Calculated properties

Aluminum-site gallium complexed with oxygen-site nitrogen in corundum (Al2O3) (charge +2, spin 1/2, about C1 symmetry, nucleus: Al with 6 O at 1.84 to 2.04 Å, 2.88 Å from the atom with the most spin) was studied in DD-PBE0 on HSE06 geometries (remark: the isotropic part lacks core polarization), where its ²⁷Al isotropic hyperfine coupling constant equals 13.8 MHz and its axial part b of the aluminum-27 hyperfine interaction (A∥ = A_iso + 2b) equals 2.12 MHz.
Within DD-PBE0 on HSE06 geometries, aluminum-site boron complexed with a nitrogen monovacancy in AlN (aluminum nitride) (charge 0, spin 1/2, about Cs symmetry, nucleus: Al with 4 N at 1.88 to 1.91 Å, 2.87 Å from the atom with the most spin, mean of 2 alike, the lower in isotropic coupling's size of 2 such) (remark: the isotropic part lacks core polarization) is found to have a ²⁷Al isotropic hyperfine coupling constant of 13.3 MHz and an axial part b of the aluminum-27 hyperfine interaction (A∥ = A_iso + 2b) of 1.69 MHz.